Simulation summary

Within DFT-PBE, the (110) facet of YSc2In2N5 (I4mm, tetragonal) (thickness t = 4.7 Å) is found to have an average nearest-neighbor distance of 2.217 Å, a film thickness (nucleus to nucleus) of 2.445 Å and a min. internuclear distance of 2.098 Å.
The (100) surface of alpha-ThSi2-type LaSi2 (I41/amd) (10.7 Å film) was studied in DFT-PBEsol, where its average nearest-neighbor distance equals 2.580 Å, its film thickness (nucleus to nucleus) equals 8.527 Å and its min. internuclear distance equals 2.324 Å.
Within DFT-r2SCAN, the (001) facet of pyrite-type PdAs2 (thickness t = 12.0 Å) is found to have an average nearest-neighbor distance of 2.438 Å, a film thickness (nucleus to nucleus) of 10.17 Å and a min. internuclear distance of 2.421 Å.
The (100) surface of CaN2 (I4/mmm) (3.5 Å film) was studied in DFT-r2SCAN, where its average nearest-neighbor distance equals 1.623 Å, its film thickness (nucleus to nucleus) equals 1.896 Å and its min. internuclear distance equals 1.239 Å.
The (010) facet of H-LaBO3 (P21/m, monoclinic) (thickness t = 10.3 Å) was studied in DFT-PBE, where its average nearest-neighbor distance equals 1.576 Å, its film thickness (nucleus to nucleus) equals 9.687 Å and its min. internuclear distance equals 1.363 Å.
The (010) facet of ordered Mg0.25Zn0.75O (Amm2, orthorhombic) (thickness t = 4.0 Å) was studied in DFT-PBE, where its average nearest-neighbor distance equals 1.924 Å, its film thickness (nucleus to nucleus) equals 2.757 Å and its min. internuclear distance equals 1.878 Å.
The (11-20) surface of ScGaN2 (R-3m) (9.3 Å film) was studied in DFT-PBEsol, where its average nearest-neighbor distance equals 2.031 Å, its film thickness (nucleus to nucleus) equals 7.820 Å and its min. internuclear distance equals 1.987 Å.
A sheet of SbPO4 (P21/m, monoclinic) (2 monolayers) was studied in r2SCAN+D3(BJ), where its average nearest-neighbor distance equals 1.609 Å, its distance between the outermost atomic planes equals 8.302 Å and its average spacing between neighboring layers equals 5.120 Å.
The (100) facet of GeZrO4 (Cmmm, orthorhombic) (thickness t = 6.5 Å) was studied in DFT-r2SCAN, where its average nearest-neighbor distance equals 1.885 Å, its film thickness (nucleus to nucleus) equals 6.306 Å and its min. internuclear distance equals 1.754 Å.
The (101) surface of SrCu2As2 (I4/mmm) (11.6 Å film) was studied in DFT-PBEsol, where its average nearest-neighbor distance equals 2.544 Å, its film thickness (nucleus to nucleus) equals 10.57 Å and its min. internuclear distance equals 2.322 Å.
The (001) facet of Pb (Fm-3m, cubic) (thickness t = 9.8 Å) was studied in DFT-PBEsol, where its average nearest-neighbor distance equals 3.364 Å, its film thickness (nucleus to nucleus) equals 7.254 Å and its min. internuclear distance equals 3.364 Å.
Within DFT-PBEsol, the (110) facet of ordered PbS0.25Se0.75 (P4/mmm, tetragonal) (thickness t = 15.1 Å) is found to have an average nearest-neighbor distance of 2.894 Å, a film thickness (nucleus to nucleus) of 12.03 Å and a min. internuclear distance of 2.764 Å.
Within PBE+D3(BJ), a sheet of ScPd5I2 (I4/mmm, tetragonal) (2 monolayers) is found to have an average nearest-neighbor distance of 2.741 Å, a distance between the outermost atomic planes of 17.23 Å and an average spacing between neighboring layers of 9.755 Å.
The (110) facet of ordered Ta0.5Nb0.5P (Pmm2, orthorhombic) (thickness t = 10.5 Å) was studied in DFT-PBEsol, where its average nearest-neighbor distance equals 2.466 Å, its film thickness (nucleus to nucleus) equals 9.582 Å and its min. internuclear distance equals 2.363 Å.
Within DFT-PBEsol, the (010) surface of NiSi (Pmmn) (6.5 Å film) is found to have an average nearest-neighbor distance of 2.298 Å, a film thickness (nucleus to nucleus) of 4.842 Å and a min. internuclear distance of 2.264 Å.
Within DFT-PBEsol, the (11-20) surface of MgSnAs2 (R3m) (6.4 Å film) is found to have an average nearest-neighbor distance of 2.553 Å, a film thickness (nucleus to nucleus) of 4.961 Å and a min. internuclear distance of 2.495 Å.
The (11-20) surface of δ-WN (P-6m2) (8.5 Å film) was studied in DFT-PBEsol, where its average nearest-neighbor distance equals 2.119 Å, its film thickness (nucleus to nucleus) equals 6.972 Å and its min. internuclear distance equals 2.080 Å.
Within DFT-PBE, the (11-20) facet of CoAg (P-6m2, hexagonal) (thickness t = 8.1 Å) is found to have an average nearest-neighbor distance of 2.479 Å, a film thickness (nucleus to nucleus) of 7.239 Å and a min. internuclear distance of 2.238 Å.
Within DFT-PBEsol, the (10-10) facet of Ti3CN2 (P-3m1, trigonal) (thickness t = 7.8 Å) is found to have an average nearest-neighbor distance of 1.972 Å, a film thickness (nucleus to nucleus) of 6.550 Å and a min. internuclear distance of 1.887 Å.
The (001) facet of TaNb2Al9 (Immm, orthorhombic) (thickness t = 17.2 Å) was studied in DFT-r2SCAN, where its average nearest-neighbor distance equals 2.696 Å, its film thickness (nucleus to nucleus) equals 15.33 Å and its min. internuclear distance equals 2.653 Å.
The (10-10) facet of wurtzite ZnSe (P63mc, hexagonal) (thickness t = 13.8 Å) was studied in DFT-r2SCAN, where its average nearest-neighbor distance equals 2.410 Å, its film thickness (nucleus to nucleus) equals 11.92 Å and its min. internuclear distance equals 2.326 Å.
Within DFT-PBEsol, the (100) facet of AgInBi (Imm2, orthorhombic) (thickness t = 6.4 Å) is found to have an average nearest-neighbor distance of 2.879 Å, a film thickness (nucleus to nucleus) of 6.138 Å and a min. internuclear distance of 2.811 Å.
Within DFT-PBEsol, the (010) facet of ordered MoGe0.5Si1.5 (Amm2, orthorhombic) (thickness t = 4.6 Å) is found to have an average nearest-neighbor distance of 2.516 Å, a film thickness (nucleus to nucleus) of 2.780 Å and a min. internuclear distance of 2.482 Å.
The (001) surface of CdAs (Pbca) (12.2 Å film) was studied in DFT-PBE, where its average nearest-neighbor distance equals 2.567 Å, its film thickness (nucleus to nucleus) equals 10.06 Å and its min. internuclear distance equals 2.489 Å.
The (010) facet of β-Li5AlO4 (thickness t = 12.8 Å) was studied in DFT-r2SCAN, where its average nearest-neighbor distance equals 1.826 Å, its film thickness (nucleus to nucleus) equals 12.38 Å and its min. internuclear distance equals 1.739 Å.
Within DFT-PBE, the (100) facet of InGaAsSb (Pmm2, orthorhombic) (thickness t = 10.9 Å) is found to have an average nearest-neighbor distance of 2.629 Å, a film thickness (nucleus to nucleus) of 9.740 Å and a min. internuclear distance of 2.469 Å.
The (110) surface of rock-salt CaSe (Fm-3m) (8.4 Å film) was studied in DFT-PBE, where its average nearest-neighbor distance equals 2.863 Å, its film thickness (nucleus to nucleus) equals 6.440 Å and its min. internuclear distance equals 2.834 Å.
Within DFT-r2SCAN, the (010) facet of Lu2Se3 (Immm, orthorhombic) (thickness t = 8.3 Å) is found to have an average nearest-neighbor distance of 2.730 Å, a film thickness (nucleus to nucleus) of 6.439 Å and a min. internuclear distance of 2.660 Å.
The (010) facet of Ru2NiAl3 (Cmmm, orthorhombic) (thickness t = 12.3 Å) was studied in DFT-PBEsol, where its average nearest-neighbor distance equals 2.514 Å, its film thickness (nucleus to nucleus) equals 10.33 Å and its min. internuclear distance equals 2.467 Å.
Within DFT-PBEsol, the (110) facet of wakefieldite (YVO4) (thickness t = 10.1 Å) is found to have an average nearest-neighbor distance of 1.799 Å, a film thickness (nucleus to nucleus) of 9.483 Å and a min. internuclear distance of 1.695 Å.
The (11-20) facet of K4HgP2 (R-3m, rhombohedral) (thickness t = 14.0 Å) was studied in DFT-PBEsol, where its average nearest-neighbor distance equals 2.843 Å, its film thickness (nucleus to nucleus) equals 11.23 Å and its min. internuclear distance equals 2.386 Å.
The (001) facet of rock-salt VC (thickness t = 6.2 Å) was studied in DFT-PBEsol, where its average nearest-neighbor distance equals 1.997 Å, its film thickness (nucleus to nucleus) equals 4.228 Å and its min. internuclear distance equals 1.929 Å.